Calculated properties

[LAK on r2SCAN geometries] amorphous InGaZnO4 of low density (5.24 g/cm³), O atom (bonded to 3 In; 3.89 Å from the defect) at interstitial H (charge -1; as a hydroxyl; nearest metals In at 2.6 Å, In at 2.6 Å, Ga at 2.7 Å, Ga at 2.8 Å and In at 2.8 Å) (remark: such values missed their lab check; a learned potential made the glass; metals trap two of the electrons, and in HSE06 such forms are almost never as stable as charge +1): NQCC C_Q for ¹⁷O = 4.49 MHz